Calculated properties

Q: What does TM give for a (010) slab of Ba-Cu-Al compound BaCu2Al (No. 59) (film thickness 13.9 Å)?
A: The vacuum work function is 3.4 eV.

Q: What does r²SCAN+D3(BJ)-ATM give for neutral V(Sn) (site 2 of 2) in a sheet of BiSbSnTe4 (28-atom supercell)?
A: The vacuum work function is 5.2 eV.

Q: What does LDA give for the (110) surface of CaTcF6 (Fm-3m) (8.8 Å film)?
A: The vacuum work function is 4.9 eV.

Q: What does r²SCAN+SOC give for a (100) slab of Sr-Pd-Bi compound Sr2Pd2Bi3 (No. 12) (film thickness 10.6 Å)?
A: The vacuum work function is 3.1 eV.